Task: estimate the r2SCAN on PBEsol geometries result for Ag replacing Ta at a ⟨100⟩ dislocation of edge character in tantalum (space group Im$\bar{3}$m, No. 229) (dislocation with b = ⟨100⟩ lying along ⟨011⟩ in the (011) slip plane, defect–image distance 9.3 Å along the line) (remark: this method missed its lab check).
Answer: binding energy to the dislocation (positive = attractive) 0.67 eV